1. AuSnTeSe [R3m]: PET-OMat-S (machine-learned potential) VRH shear modulus G 13.33 GPa, modulus of elasticity (Hill average) 37.03 GPa, elastic stiffness c11 76.86 GPa, elastic stiffness c12 48.63 GPa, elastic stiffness c13 44.31 GPa, elastic stiffness c33 70.61 GPa
2. ZnP4 (zinc tetraphosphide) [P2_1/c]: LDA VRH shear modulus G 40.04 GPa, modulus of elasticity (Hill average) 101.6 GPa, polycrystalline Poisson's ratio ν (Hill average) 0.269, aggregate compressional wave velocity VP 5.935 km s⁻¹, S-wave velocity of the polycrystalline material 3.334 km s⁻¹, Debye temperature ΘD from the average sound velocity 425.8 K
3. Ge7Sn5 [P3]: GFN1-xTB (tight binding) VRH shear modulus G 24.57 GPa, modulus of elasticity (Hill average) 65.49 GPa, elastic stiffness c11 98.57 GPa, elastic stiffness c12 51.51 GPa, elastic stiffness c13 41.64 GPa, elastic stiffness c33 121.2 GPa
4. H6Li2PbSr [P4/mmm]: GGA-PBEsol VRH shear modulus G 45.67 GPa, modulus of elasticity (Hill average) 104.5 GPa, elastic stiffness c11 113.8 GPa, elastic stiffness c12 16.77 GPa, elastic stiffness c13 17.62 GPa, elastic stiffness c33 109.7 GPa